Computed values

RbNa5O3 [P3m1] by PBE → total magnetic moment per atom 0.00 μ_B/atom